First-principles data

The (110) surface of MgZr3Ti2 [P4/mmm] (4.3 Å film) was studied in DFT (PBEsol), where its calculated band-gap energy equals 0.00 eV.
The (111) surface of WO2 [Fm-3m] (14.1 Å film) was studied in HSE12s, where its calculated band-gap energy equals 0.00 eV.
Hf4Mg4SbAs3 [No. 38] was studied in BLYP, where its calculated band-gap energy equals 0.00 eV.
Measurements on FeB (Pnma) find a band gap of 0 eV (a metal, no gap). Within HISS, FeB [No. 187] is found to have a calculated band-gap energy of 0.00 eV.
TiNb2TaCo4Si4 [Pmm2] was studied in hybrid DFT (HSE06), where its calculated band-gap energy equals 0.00 eV.
The (100) surface of Ba2CdBi2 [Cmc21] (10.0 Å film) was studied in hybrid DFT (HSE06), where its calculated band-gap energy equals 0.75 eV.
Within hybrid DFT (HSE06), a (110) slab of NaPSe3 [No. 12] (12.0 Å thick) is found to have a calculated band-gap energy of 2.31 eV.
ReRb2Cl6 [No. 225] was studied in DFT (r2SCAN) (remark: not the ground state), where its calculated band-gap energy equals 1.80 eV.
Within HSE06+D3, an ultrathin sheet of Cd2MgCl6 [No. 12] (layer count 2) is found to have a calculated band-gap energy of 5.44 eV.
Within hybrid DFT (HSE06), a (100) slab of PtPd2Ge2 [No. 36] (5.7 Å thick) is found to have a calculated band-gap energy of 0.00 eV.
A (110) slab of Fe2CsSe3 [No. 63] (22.1 Å thick) was studied in hybrid DFT (HSE06), where its calculated band-gap energy equals 0.00 eV.
Within hybrid DFT (HSE06), Zn3La2Mg [No. 123] (remark: doubtful: it relaxed to a cell whose proportions differ from the given one's by over 8%) is found to have a calculated band-gap energy of 0.00 eV.
Experiment gives bulk PbO (α, P4/nmm) a band gap of 1.96 eV (direct). An ultrathin sheet of PbO [No. 62] (layer count 4) was studied in hybrid DFT (HSE06), where its calculated band-gap energy equals 2.69 eV.
Within r2SCAN+rVV10, a sheet of Pt2Se3Te [C2/m] (3 layers) (remark: doubtful: the gap is so narrow that the bands may be crossed or inverted) is found to have a calculated band-gap energy of 0.09 eV.
A (010) slab of SnIn2TeO8 [No. 65] (10.5 Å thick) was studied in HISS+SOC, where its calculated band-gap energy equals 3.63 eV.
A (001) slab of Zr8CN2 [No. 12] (4.9 Å thick) was studied in hybrid DFT (HSE06), where its calculated band-gap energy equals 0.00 eV.